Relaxed structures from a DFT study of Si on Se's site in free-standing monolayer 1T-ZrSe2

They can include metastable forms and reference structures, such as a clean host or a free molecule. Learned potentials proposed many of the starting structures, and made any amorphous part.

A slab (Se71SiZr36, charge -1, net moment 3 μB), relaxed in r2SCAN+rVV10:
108
Lattice="22.7573 0 0 -11.3786 19.7084 0 0 0 19" pbc="T T F"
Se 1.903 1.089 7.84
Se 5.705 1.111 7.93
Se 20.822 1.091 7.863
Se -0.018 4.426 7.853
Se 3.868 4.445 7.88
Se 1.904 7.697 7.937
Se 11.363 17.421 7.884
Se -7.591 17.498 7.929
Se 7.565 17.501 7.936
Se 9.487 1.109 7.984
Se 13.268 1.108 7.993
Se 17.046 1.105 7.968
Se 7.605 4.393 7.974
Se 11.386 4.388 8.013
Se 15.173 4.387 8.01
Se 18.934 4.402 7.954
Se -1.918 7.685 7.97
Se 5.717 7.69 7.975
Se 9.501 7.666 8.005
Se 13.284 7.661 8.028
Se 17.065 7.663 8.014
Se 7.595 10.945 7.999
Se 11.389 10.934 8.003
Se 15.17 10.94 8.016
Se -3.806 10.952 7.995
Se -0.008 10.962 7.983
Se 3.8 10.96 7.978
Se -5.697 14.223 7.987
Se -1.904 14.236 7.986
Se 1.892 14.237 7.989
Se 5.685 14.225 7.979
Se 9.475 14.198 7.975
Se 13.277 14.212 7.977
Se -3.793 17.52 7.968
Se -0.006 17.526 7.982
Se 3.78 17.521 7.979
Zr 1.921 3.325 9.321
Zr 11.361 19.666 9.331
Zr -1.874 3.276 9.421
Zr 3.791 -0.001 9.455
Zr 7.582 0.005 9.521
Zr 15.168 -0.002 9.544
Zr 5.686 3.294 9.515
Zr 0.01 6.588 9.496
Zr 3.785 6.577 9.507
Zr 1.9 9.866 9.537
Zr -5.694 16.426 9.523
Zr -1.901 16.427 9.548
Zr 1.891 16.425 9.549
Zr 5.683 16.415 9.535
Zr 9.475 16.43 9.507
Zr 13.266 16.419 9.518
Zr 7.577 19.691 9.501
Zr 11.375 0.003 9.557
Zr 9.482 3.291 9.563
Zr 13.283 3.285 9.578
Zr 17.087 3.273 9.56
Zr -3.772 6.561 9.565
Zr 7.584 6.578 9.553
Zr 11.382 6.571 9.59
Zr 15.181 6.565 9.595
Zr -5.685 9.849 9.582
Zr -1.896 9.86 9.55
Zr 5.69 9.855 9.557
Zr 9.48 9.856 9.572
Zr 13.276 9.852 9.591
Zr -3.797 13.141 9.562
Zr -0.003 13.145 9.552
Zr 3.794 13.139 9.558
Zr 7.588 13.143 9.556
Zr 11.371 13.135 9.554
Zr 15.167 13.136 9.566
Si 0.07 2.144 10.952
Se 3.713 2.199 11.012
Se 1.893 5.45 11.02
Se 9.498 18.624 11.023
Se -9.523 18.674 11.015
Se 7.554 2.188 11.097
Se 11.371 2.186 11.135
Se 15.188 2.177 11.125
Se 19.03 2.176 11.064
Se -1.848 5.426 11.065
Se 5.67 5.468 11.091
Se 9.473 5.47 11.134
Se 17.098 5.456 11.135
Se -3.774 8.75 11.129
Se 0.007 8.744 11.098
Se 3.787 8.75 11.098
Se 7.581 8.756 11.136
Se 11.378 8.758 11.15
Se -1.896 12.045 11.121
Se 1.892 12.042 11.119
Se 5.688 12.045 11.121
Se 9.483 12.05 11.134
Se -5.69 12.052 11.138
Se 13.274 12.053 11.136
Se -3.809 15.344 11.115
Se -0.007 15.333 11.116
Se 3.793 15.335 11.119
Se 7.588 15.337 11.098
Se 11.375 15.347 11.095
Se -7.599 15.354 11.1
Se -5.723 18.634 11.065
Se -1.917 18.621 11.11
Se 1.896 18.614 11.116
Se 5.704 18.615 11.094
Se 13.281 5.465 11.156
Se 15.182 8.757 11.16

A slab (Se71SiZr36, charge -2), relaxed in r2SCAN+rVV10:
108
Lattice="22.7573 0 0 -11.3786 19.7084 0 0 0 19" pbc="T T F"
Se 5.686 1.078 7.94
Se 9.479 1.078 7.929
Se 13.277 1.078 7.928
Se 17.072 1.077 7.938
Se 3.771 4.367 7.917
Se 7.58 4.368 7.904
Se 11.379 4.366 7.899
Se 15.179 4.367 7.903
Se 18.989 4.366 7.916
Se -1.879 7.671 7.939
Se 1.88 7.671 7.939
Se 5.675 7.665 7.904
Se 9.477 7.662 7.88
Se 13.281 7.662 7.879
Se 17.082 7.665 7.903
Se -3.776 10.956 7.929
Se 0.001 10.952 7.949
Se 3.778 10.956 7.929
Se 7.574 10.956 7.899
Se 11.379 10.956 7.88
Se 15.184 10.957 7.9
Se -5.675 14.245 7.93
Se -1.893 14.236 7.947
Se 1.894 14.236 7.947
Se 5.676 14.245 7.929
Se 9.476 14.245 7.904
Se 13.283 14.246 7.905
Se -7.571 17.53 7.941
Se 0 17.515 7.947
Se 3.791 17.517 7.949
Se 7.573 17.53 7.939
Se 11.379 17.545 7.918
Se 1.922 1.08 7.961
Se 20.836 1.08 7.96
Se 0.001 4.409 7.96
Se -3.791 17.517 7.95
Zr 7.568 6.558 9.443
Zr 11.38 6.562 9.436
Zr 15.192 6.559 9.442
Zr 9.477 9.856 9.437
Zr 13.282 9.858 9.437
Zr 11.378 13.16 9.444
Zr 3.755 0.02 9.537
Zr 7.567 0.011 9.517
Zr 11.379 0.009 9.507
Zr 15.191 0.012 9.515
Zr 19.003 0.023 9.536
Zr 5.616 3.28 9.469
Zr 9.458 3.283 9.467
Zr 13.295 3.283 9.467
Zr 17.136 3.282 9.467
Zr -3.753 6.509 9.468
Zr 0.002 6.529 9.535
Zr 3.757 6.511 9.469
Zr -5.676 9.836 9.468
Zr -1.897 9.833 9.516
Zr 1.898 9.833 9.516
Zr 5.678 9.837 9.468
Zr -3.8 13.136 9.508
Zr 0.001 13.131 9.513
Zr 3.801 13.135 9.507
Zr -7.593 13.158 9.469
Zr 7.595 13.158 9.468
Zr -5.709 16.435 9.518
Zr -1.902 16.427 9.514
Zr 1.903 16.428 9.513
Zr 5.709 16.435 9.516
Zr -9.516 16.484 9.469
Zr 9.514 16.487 9.469
Zr 0.001 0.116 9.607
Zr -1.796 3.228 9.606
Zr 1.796 3.229 9.606
Se 7.593 2.206 11.047
Se 11.379 2.207 11.04
Se 15.166 2.207 11.045
Se 5.695 5.479 11.034
Se 9.484 5.487 11.015
Se 13.274 5.487 11.014
Se 17.063 5.478 11.033
Se -3.81 8.757 11.046
Se 3.811 8.758 11.046
Se 7.597 8.755 11.015
Se 11.379 8.759 11
Se 15.161 8.754 11.015
Se -5.703 12.036 11.041
Se 5.704 12.036 11.041
Se 9.492 12.037 11.016
Se 13.266 12.036 11.016
Se -7.596 15.315 11.048
Se 7.597 15.315 11.046
Se 11.379 15.322 11.035
Si 0.001 2.191 11.121
Se 3.839 2.18 11.107
Se 18.919 2.18 11.104
Se -1.91 5.52 11.105
Se 1.91 5.519 11.105
Se 0.001 8.779 11.083
Se -1.901 12.047 11.072
Se 1.902 12.047 11.072
Se -3.792 15.322 11.073
Se 0.001 15.329 11.075
Se 3.794 15.323 11.072
Se -9.451 18.58 11.106
Se -5.672 18.604 11.085
Se -1.89 18.617 11.073
Se 1.891 18.617 11.072
Se 5.672 18.604 11.083
Se 9.45 18.58 11.106

A slab (Se71SiZr36, charge -2, net moment 2 μB), relaxed in r2SCAN+rVV10:
108
Lattice="22.7573 0 0 -11.3786 19.7084 0 0 0 19" pbc="T T F"
Se 1.913 1.047 7.937
Se 20.844 1.048 7.937
Se 5.692 1.07 7.933
Se 9.482 1.082 7.935
Se 13.274 1.082 7.935
Se 17.065 1.07 7.934
Se -0.001 4.422 7.862
Se 3.809 4.386 7.879
Se 7.598 4.389 7.912
Se 11.378 4.385 7.926
Se 15.159 4.389 7.913
Se 18.948 4.386 7.88
Se -1.907 7.678 7.931
Se 1.906 7.678 7.93
Se 5.684 7.674 7.939
Se 9.484 7.685 7.937
Se 13.273 7.685 7.938
Se 17.073 7.674 7.939
Se -3.793 10.956 7.962
Se 0 10.95 7.967
Se 3.793 10.956 7.961
Se 7.583 10.963 7.972
Se 11.378 10.974 7.966
Se 15.174 10.963 7.972
Se -5.692 14.235 7.983
Se -1.897 14.226 7.974
Se 1.896 14.226 7.975
Se 5.692 14.235 7.982
Se 9.482 14.256 7.996
Se 13.274 14.256 7.996
Se -7.587 17.509 7.982
Se -3.796 17.504 7.969
Se 0 17.506 7.956
Se 3.795 17.504 7.969
Se 7.587 17.509 7.981
Se 11.379 17.555 8.013
Zr -1.863 3.255 9.448
Zr 1.862 3.255 9.447
Zr 3.783 0.007 9.544
Zr 7.582 0.006 9.515
Zr 11.379 0.002 9.513
Zr 15.175 0.006 9.515
Zr 18.974 0.007 9.544
Zr 5.649 3.276 9.458
Zr 9.47 3.284 9.485
Zr 13.286 3.284 9.485
Zr 17.108 3.276 9.458
Zr 0 6.542 9.465
Zr 3.784 6.543 9.486
Zr 18.973 6.543 9.486
Zr 7.58 6.561 9.489
Zr 11.378 6.569 9.49
Zr 15.177 6.56 9.489
Zr -1.894 9.839 9.529
Zr 1.894 9.839 9.529
Zr 5.69 9.852 9.526
Zr 9.48 9.858 9.525
Zr 13.277 9.858 9.525
Zr 17.067 9.852 9.527
Zr -3.796 13.131 9.547
Zr 0 13.132 9.54
Zr 3.796 13.131 9.547
Zr -1.9 16.421 9.533
Zr 1.9 16.421 9.533
Zr 0 0.133 9.609
Zr -7.596 13.16 9.551
Zr 7.596 13.16 9.55
Zr 11.378 13.154 9.552
Zr -5.697 16.426 9.553
Zr 5.696 16.426 9.552
Zr -9.505 16.477 9.57
Zr 9.504 16.477 9.569
Se 7.585 2.201 11.049
Se 15.172 2.201 11.049
Se 5.685 5.462 11.048
Se 17.072 5.462 11.048
Si 0 2.241 11.092
Se 3.815 2.211 11.062
Se 11.378 2.198 11.06
Se 18.942 2.211 11.062
Se -1.873 5.435 11.052
Se 1.873 5.435 11.051
Se 9.482 5.471 11.056
Se 13.275 5.471 11.057
Se -3.79 8.723 11.076
Se 0 8.731 11.079
Se 3.791 8.723 11.076
Se 7.587 8.743 11.085
Se 11.379 8.744 11.077
Se 15.17 8.743 11.085
Se -5.688 12.026 11.106
Se -1.895 12.027 11.104
Se 1.895 12.027 11.104
Se 5.688 12.027 11.105
Se 9.483 12.037 11.111
Se 13.274 12.037 11.11
Se -7.579 15.325 11.121
Se -3.785 15.324 11.113
Se 0 15.323 11.1
Se 3.785 15.324 11.114
Se 7.579 15.325 11.121
Se 11.378 15.339 11.138
Se -9.455 18.639 11.134
Se -5.671 18.621 11.1
Se -1.893 18.619 11.085
Se 1.893 18.619 11.084
Se 5.671 18.621 11.1
Se 9.454 18.638 11.133

A slab (Se71SiZr36, charge +2), relaxed in HSE06:
108
Lattice="22.7534 0 0 -11.3767 19.705 0 0 0 19" pbc="T T F"
Se 20.856 0.858 7.617
Se 18.587 4.625 7.636
Se 16.949 1.087 7.8
Se 7.591 17.353 7.905
Se 3.745 17.458 7.94
Se 13.176 1.135 8.001
Se 15.008 4.476 7.998
Se 1.881 14.195 8.045
Se 11.423 17.347 7.973
Se -0.056 17.509 8.048
Se 9.44 1.135 8.126
Se 0.068 4.285 8.109
Se 3.96 4.484 8.086
Se -1.837 7.639 8.051
Se 1.968 7.665 8.076
Se 16.991 7.744 8.105
Se -3.829 10.942 8.144
Se 0.004 10.934 8.07
Se 3.837 10.927 8.101
Se -1.932 14.22 8.104
Se 5.711 14.157 8.055
Se 9.521 14.179 8.143
Se -3.826 17.521 8.128
Se 5.689 1.135 8.163
Se 1.894 1.221 8.178
Se 7.619 4.43 8.187
Se 11.325 4.446 8.152
Se 5.797 7.715 8.17
Se 9.512 7.698 8.237
Se 13.247 7.714 8.211
Se 7.64 10.944 8.185
Se 11.395 10.95 8.249
Se 15.153 10.955 8.232
Se -5.717 14.222 8.186
Se 13.278 14.215 8.217
Se -7.594 17.509 8.162
Zr 20.387 3.128 8.704
Zr 11.343 19.475 9.296
Zr 7.464 19.604 9.27
Zr 16.887 3.281 9.391
Zr 3.719 19.672 9.425
Zr 18.91 6.55 9.473
Zr 5.635 16.383 9.512
Zr 13.222 3.287 9.632
Zr 0.072 6.622 9.615
Zr -1.893 9.846 9.622
Zr 1.918 9.884 9.633
Zr -0.012 13.127 9.631
Zr 3.779 13.138 9.626
Zr 9.419 16.348 9.64
Zr 1.86 16.401 9.566
Zr -0.029 19.686 9.611
Zr 9.521 3.292 9.74
Zr 2.261 3.411 9.668
Zr 15.128 6.593 9.715
Zr 3.875 6.653 9.691
Zr 5.714 9.878 9.741
Zr -3.787 13.132 9.707
Zr 7.575 13.112 9.713
Zr -5.674 16.419 9.719
Zr -1.905 16.408 9.662
Zr -7.576 19.694 9.681
Zr -3.792 19.692 9.69
Zr 5.843 3.312 9.76
Zr 7.628 6.614 9.811
Zr 11.375 6.595 9.805
Zr -5.67 9.847 9.775
Zr 9.508 9.875 9.82
Zr 13.281 9.869 9.827
Zr -7.566 13.112 9.792
Zr 11.385 13.137 9.804
Zr -9.437 16.368 9.77
Si -0.373 3.364 10.331
Se 19.022 2.195 10.694
Se 9.45 18.755 10.946
Se -1.813 5.163 10.979
Se 5.702 18.659 10.976
Se 15.212 2.147 11.055
Se 17.141 5.368 11.073
Se 3.789 15.361 11.138
Se 1.936 18.614 11.103
Se -9.643 18.706 11.128
Se 11.41 2.151 11.235
Se 1.978 5.567 11.23
Se -3.742 8.631 11.174
Se 0.006 8.732 11.19
Se -1.868 12.004 11.219
Se 1.893 12.047 11.199
Se 0.02 15.325 11.186
Se 7.532 15.405 11.188
Se -1.878 18.604 11.223
Se 3.824 2.195 11.301
Se 7.617 2.17 11.31
Se 13.313 5.422 11.276
Se 5.709 5.499 11.307
Se 9.509 5.458 11.345
Se 15.202 8.715 11.332
Se 3.781 8.811 11.26
Se -5.653 12.042 11.323
Se 5.663 12.099 11.262
Se 9.452 12.088 11.342
Se -3.774 15.331 11.263
Se -7.579 15.365 11.327
Se 11.32 15.391 11.274
Se -5.709 18.633 11.268
Se 7.575 8.794 11.354
Se 11.387 8.763 11.383
Se 13.282 12.064 11.374

A slab (Se71SiZr36, charge +2), relaxed in HSE06:
108
Lattice="22.7534 0 0 -11.3767 19.705 0 0 0 19" pbc="T T F"
Se 20.658 1.211 7.615
Se 11.407 17.067 7.634
Se 7.523 17.417 7.799
Se 16.931 1.18 7.905
Se 3.723 17.501 7.943
Se 18.842 4.503 7.973
Se 9.488 14.041 7.998
Se 5.679 14.125 8.002
Se -0.034 17.519 8.049
Se 9.49 1.142 8.104
Se 1.854 1.199 8.109
Se 5.731 1.153 8.077
Se 13.224 1.15 8.057
Se 15.147 4.439 8.145
Se 3.971 4.47 8.089
Se -0.007 10.914 8.133
Se 3.811 10.89 8.129
Se 13.311 14.124 8.103
Se -5.705 14.2 8.145
Se -1.918 14.205 8.108
Se 1.866 14.185 8.052
Se -3.795 17.524 8.072
Se -7.569 17.577 8.05
Se 0.113 4.314 8.178
Se 7.689 4.445 8.172
Se 11.407 4.427 8.188
Se 1.936 7.642 8.166
Se -1.902 7.657 8.165
Se 5.754 7.665 8.19
Se 9.531 7.671 8.239
Se 17.058 7.675 8.219
Se -3.81 10.925 8.19
Se 7.621 10.867 8.153
Se 11.412 10.897 8.211
Se 15.173 10.927 8.234
Se 13.289 7.675 8.251
Zr 11.013 19.373 8.704
Zr 20.646 3.37 9.295
Zr 7.442 19.651 9.269
Zr 9.393 16.268 9.388
Zr 5.628 16.374 9.427
Zr 13.236 16.38 9.47
Zr 3.738 19.678 9.514
Zr 3.879 0.033 9.616
Zr 7.627 0.002 9.635
Zr 16.975 3.267 9.64
Zr 3.766 13.12 9.614
Zr 7.566 13.09 9.632
Zr -5.688 16.425 9.623
Zr -1.906 16.414 9.635
Zr 1.866 16.399 9.57
Zr -0.001 19.692 9.629
Zr 5.804 3.311 9.691
Zr 9.518 3.291 9.744
Zr 13.249 3.286 9.716
Zr 2.19 3.537 9.67
Zr -0.001 6.582 9.683
Zr -1.887 9.865 9.723
Zr 1.889 9.86 9.693
Zr 5.72 9.882 9.742
Zr -3.788 13.142 9.71
Zr -0.01 13.136 9.667
Zr 11.381 13.086 9.715
Zr -3.811 6.63 9.773
Zr 7.649 6.58 9.813
Zr 11.413 6.578 9.822
Zr 15.177 6.574 9.806
Zr 3.897 6.688 9.764
Zr 9.507 9.835 9.806
Zr 13.295 9.85 9.828
Zr -5.696 9.878 9.794
Zr -7.575 13.152 9.775
Si 0.839 1.278 10.329
Se 9.521 18.659 10.692
Se 19.077 2.089 10.945
Se 5.744 18.597 10.976
Se -9.705 18.835 10.978
Se -1.89 5.283 11.129
Se 3.822 15.357 11.106
Se 7.575 15.384 11.055
Se 11.329 15.444 11.071
Se 1.931 18.589 11.141
Se 15.216 2.103 11.19
Se 3.919 2.212 11.232
Se 1.905 12.059 11.227
Se 5.678 12.088 11.237
Se 0.014 15.343 11.19
Se -7.665 15.431 11.173
Se -3.807 15.368 11.221
Se -5.703 18.626 11.192
Se -1.889 18.604 11.203
Se 11.418 2.137 11.265
Se 7.629 2.151 11.262
Se 13.303 5.425 11.345
Se 17.097 5.389 11.276
Se 1.921 5.496 11.304
Se 5.725 5.476 11.309
Se -3.752 8.741 11.33
Se 0.014 8.727 11.271
Se 3.796 8.794 11.313
Se 7.591 8.788 11.347
Se -5.667 12.071 11.325
Se -1.879 12.054 11.267
Se 9.462 12.102 11.276
Se 13.257 12.091 11.332
Se 9.512 5.445 11.357
Se 11.391 8.762 11.385
Se 15.197 8.753 11.376

A slab (Se71SiZr36, charge +1, net moment 1 μB), relaxed in HSE06:
108
Lattice="22.7534 0 0 -11.3767 19.705 0 0 0 19" pbc="T T F"
Se 2.054 1.235 7.747
Se 20.766 1.187 7.74
Se 11.355 17.338 7.687
Se -7.51 17.494 7.816
Se 18.814 4.498 7.874
Se 9.441 14.032 7.914
Se 13.264 14.108 7.908
Se -5.653 14.202 7.939
Se 17.039 1.144 7.998
Se 5.771 1.163 8
Se 0.038 4.41 7.995
Se 15.058 4.434 8.026
Se -1.889 7.7 8.016
Se 17.008 7.696 8.005
Se 15.136 10.902 8.008
Se -3.784 10.952 8.011
Se -1.844 14.237 8.033
Se -3.72 17.54 7.986
Se 7.639 17.595 8.046
Se 9.515 1.133 8.092
Se 13.288 1.112 8.094
Se 11.326 4.391 8.135
Se 1.927 7.654 8.129
Se 13.192 7.668 8.084
Se 11.32 10.888 8.08
Se 0.042 10.956 8.078
Se 1.936 14.247 8.094
Se 5.703 14.216 8.106
Se 0.053 17.54 8.075
Se 3.831 17.542 8.079
Se 3.758 4.36 8.152
Se 7.552 4.392 8.174
Se 5.654 7.627 8.201
Se 9.424 7.642 8.179
Se 3.81 10.93 8.152
Se 7.556 10.9 8.157
Zr -11.267 19.671 8.887
Zr 9.513 16.152 9.247
Zr 20.736 3.437 9.29
Zr -9.445 16.404 9.325
Zr -7.538 19.66 9.392
Zr 18.998 0.157 9.508
Zr 17.017 3.335 9.513
Zr -7.566 13.148 9.493
Zr -5.647 16.405 9.457
Zr 7.596 -0.002 9.591
Zr 15.176 0.032 9.649
Zr 1.819 3.182 9.607
Zr -0.031 6.588 9.615
Zr 15.143 6.58 9.61
Zr 18.909 6.653 9.552
Zr 13.276 9.816 9.633
Zr -5.706 9.891 9.571
Zr -1.896 9.872 9.585
Zr 11.44 13.047 9.591
Zr -3.768 13.143 9.556
Zr 0.014 13.149 9.638
Zr -1.865 16.43 9.591
Zr 5.74 16.462 9.609
Zr 11.384 0.009 9.656
Zr 5.649 3.26 9.703
Zr 9.461 3.278 9.716
Zr 13.249 3.304 9.665
Zr 11.343 6.564 9.714
Zr 5.654 9.8 9.745
Zr 9.46 9.827 9.737
Zr 1.888 9.854 9.684
Zr 7.532 13.064 9.7
Zr 3.791 13.154 9.673
Zr 1.933 16.438 9.652
Zr 3.737 6.518 9.762
Zr 7.554 6.54 9.772
Se -9.547 18.617 10.769
Si -0.37 1.812 10.891
Se 11.367 15.423 10.948
Se 18.952 2.342 11.024
Se -7.616 15.367 10.988
Se -5.744 18.58 11.043
Se 3.685 2.046 11.122
Se -1.963 5.435 11.054
Se 17.055 5.515 11.123
Se -3.809 8.779 11.139
Se -5.697 12.077 11.108
Se 13.307 12.092 11.146
Se -3.82 15.346 11.098
Se 7.744 15.4 11.078
Se 5.835 18.684 11.126
Se 9.901 19.471 11.108
Se 7.551 2.128 11.23
Se 11.382 2.181 11.241
Se 15.207 2.231 11.172
Se 1.782 5.359 11.198
Se 13.289 5.486 11.225
Se -0.049 8.747 11.194
Se 15.176 8.792 11.175
Se -1.913 12.058 11.159
Se 1.891 12.059 11.228
Se 9.521 12.073 11.212
Se 0.012 15.347 11.186
Se 3.859 15.373 11.203
Se -1.901 18.599 11.175
Se 1.941 18.633 11.212
Se 5.638 5.413 11.305
Se 9.474 5.455 11.299
Se 3.747 8.742 11.294
Se 7.567 8.754 11.313
Se 11.399 8.768 11.257
Se 5.686 12.065 11.274

A slab (Se71SiZr36, net moment 2 μB), relaxed in HSE06:
108
Lattice="22.7534 0 0 -11.3767 19.705 0 0 0 19" pbc="T T F"
Se 1.94 1.108 7.839
Se 20.826 1.112 7.839
Se 11.382 17.384 7.842
Se 0.003 4.429 7.881
Se 18.909 4.43 7.936
Se -7.568 17.497 7.926
Se 7.576 17.498 7.926
Se 5.71 1.118 7.97
Se 9.486 1.113 8.011
Se 13.268 1.114 8.008
Se 17.048 1.121 7.963
Se 3.829 4.415 7.954
Se 7.58 4.383 8.028
Se 11.374 4.383 8.037
Se 15.167 4.386 8.02
Se 9.478 7.65 8.038
Se -1.904 7.69 7.971
Se 1.907 7.686 7.979
Se 5.7 7.666 8.02
Se 13.266 7.652 8.034
Se 17.045 7.675 8.009
Se 3.801 10.949 8.002
Se 7.587 10.931 8.013
Se 11.374 10.918 8.009
Se 15.163 10.933 8.01
Se -3.799 10.952 7.998
Se 0.002 10.958 7.993
Se -5.686 14.22 7.982
Se -1.897 14.237 7.993
Se 1.9 14.237 7.993
Se 5.689 14.22 7.983
Se 9.475 14.19 7.966
Se 13.281 14.186 7.965
Se -3.783 17.523 7.979
Se 0.002 17.529 7.995
Se 3.787 17.524 7.977
Zr 11.385 19.644 9.25
Zr -1.893 3.313 9.384
Zr 1.875 3.293 9.407
Zr 7.58 0 9.546
Zr 15.177 0.003 9.539
Zr -3.772 6.57 9.546
Zr -0.003 6.592 9.525
Zr 11.379 13.131 9.538
Zr -9.478 16.417 9.485
Zr -5.689 16.417 9.523
Zr 5.693 16.42 9.52
Zr 9.484 16.416 9.489
Zr -7.588 19.692 9.471
Zr 7.593 19.699 9.464
Zr 11.378 0.005 9.568
Zr 5.672 3.282 9.571
Zr 9.475 3.288 9.594
Zr 13.276 3.29 9.59
Zr 17.075 3.289 9.561
Zr 3.767 6.563 9.561
Zr 7.574 6.571 9.599
Zr 11.375 6.571 9.608
Zr 15.176 6.576 9.589
Zr -5.684 9.849 9.572
Zr 5.683 9.846 9.578
Zr -1.899 9.865 9.552
Zr 1.899 9.863 9.556
Zr 9.478 9.851 9.586
Zr 13.274 9.852 9.582
Zr -3.795 13.14 9.559
Zr 0.001 13.144 9.552
Zr 3.797 13.141 9.56
Zr 7.588 13.132 9.555
Zr 15.166 13.133 9.553
Zr -1.895 16.425 9.55
Zr 1.898 16.426 9.55
Si -0.023 2.09 10.954
Se 3.694 2.172 11.049
Se 19.061 2.18 11.037
Se -9.525 18.636 10.981
Se 9.537 18.649 10.978
Se 7.556 2.179 11.131
Se 11.378 2.184 11.145
Se 15.2 2.182 11.124
Se 1.867 5.442 11.062
Se -1.88 5.454 11.053
Se 5.658 5.462 11.136
Se 17.092 5.467 11.124
Se -3.782 8.762 11.119
Se -0.002 8.755 11.106
Se 3.779 8.76 11.126
Se 15.176 8.761 11.147
Se -5.689 12.053 11.122
Se -1.893 12.051 11.117
Se 1.895 12.052 11.118
Se 5.69 12.054 11.124
Se 9.484 12.054 11.124
Se 13.27 12.054 11.123
Se -7.598 15.346 11.081
Se -3.802 15.34 11.106
Se 0.003 15.337 11.113
Se 3.808 15.343 11.104
Se 7.603 15.35 11.081
Se 11.379 15.345 11.064
Se -5.723 18.617 11.074
Se -1.905 18.613 11.116
Se 1.912 18.616 11.114
Se 5.729 18.623 11.068
Se 9.471 5.469 11.161
Se 13.282 5.47 11.157
Se 7.575 8.761 11.152
Se 11.376 8.764 11.155

A slab (Se71SiZr36, charge -1, net moment 1 μB), relaxed in HSE06:
108
Lattice="22.7534 0 0 -11.3767 19.705 0 0 0 19" pbc="T T F"
Se 0 4.434 7.85
Se 1.907 1.038 7.941
Se 20.845 1.038 7.942
Se 5.69 1.066 7.945
Se 17.063 1.065 7.945
Se 3.82 4.398 7.882
Se 7.601 4.392 7.934
Se 11.376 4.386 7.946
Se 15.151 4.391 7.932
Se 18.934 4.397 7.88
Se 9.483 1.081 7.953
Se 13.27 1.081 7.953
Se -1.907 7.684 7.953
Se 1.908 7.684 7.955
Se 5.687 7.678 7.967
Se 9.481 7.685 7.968
Se 13.27 7.685 7.965
Se 17.066 7.678 7.963
Se 0.001 10.948 8.001
Se -3.792 10.954 8.001
Se 3.792 10.954 8.005
Se 7.58 10.958 8.008
Se 11.375 10.969 8.003
Se 15.172 10.958 8.004
Se -5.69 14.229 8.014
Se -1.897 14.219 8.008
Se 1.898 14.218 8.01
Se 5.69 14.228 8.017
Se 9.477 14.246 8.027
Se 13.274 14.246 8.025
Se -7.586 17.503 8.005
Se -3.795 17.494 7.99
Se 0 17.498 7.987
Se 3.795 17.494 7.992
Se 7.585 17.502 8.007
Se 11.376 17.535 8.033
Zr -1.863 3.256 9.419
Zr 1.863 3.256 9.419
Zr 7.579 0.008 9.524
Zr 11.376 0.002 9.529
Zr 15.174 0.008 9.525
Zr 5.648 3.272 9.459
Zr 9.469 3.282 9.5
Zr 13.284 3.282 9.499
Zr 17.105 3.273 9.458
Zr 0 6.534 9.471
Zr 3.783 6.539 9.501
Zr 18.97 6.539 9.497
Zr 7.577 6.557 9.508
Zr 11.376 6.565 9.511
Zr 15.176 6.557 9.504
Zr 3.78 0.009 9.557
Zr 18.973 0.009 9.558
Zr 0 0.136 9.616
Zr -1.893 9.835 9.558
Zr 1.893 9.835 9.56
Zr -5.69 9.851 9.554
Zr 5.689 9.851 9.558
Zr 9.477 9.856 9.554
Zr 13.276 9.856 9.551
Zr -3.797 13.131 9.577
Zr 0 13.132 9.572
Zr 3.796 13.131 9.581
Zr -7.597 13.162 9.579
Zr 7.596 13.162 9.582
Zr 11.376 13.155 9.573
Zr -5.7 16.426 9.573
Zr -1.901 16.421 9.556
Zr 1.9 16.421 9.558
Zr 5.699 16.426 9.576
Zr -9.507 16.481 9.588
Zr 9.506 16.481 9.589
Se 3.805 2.221 11.049
Se 18.948 2.223 11.048
Se -1.869 5.42 11.045
Se 1.867 5.419 11.047
Si 0 2.235 11.066
Se 7.58 2.202 11.055
Se 11.377 2.199 11.066
Se 15.173 2.203 11.054
Se 5.681 5.456 11.056
Se 9.478 5.468 11.071
Se 13.276 5.468 11.069
Se 17.071 5.457 11.053
Se -3.79 8.717 11.094
Se -0.001 8.72 11.089
Se 3.788 8.717 11.098
Se 7.587 8.739 11.102
Se 11.377 8.742 11.1
Se 15.167 8.739 11.098
Se -5.687 12.026 11.129
Se -1.897 12.027 11.127
Se 1.895 12.027 11.13
Se 5.686 12.026 11.133
Se 9.485 12.037 11.132
Se 13.27 12.037 11.13
Se -7.577 15.326 11.14
Se -3.787 15.328 11.128
Se -0.001 15.327 11.122
Se 3.786 15.328 11.13
Se 7.577 15.327 11.143
Se -9.447 18.638 11.142
Se -5.672 18.625 11.109
Se -1.894 18.621 11.096
Se 1.893 18.622 11.097
Se 5.672 18.626 11.11
Se 9.447 18.639 11.143
Se 11.377 15.34 11.15
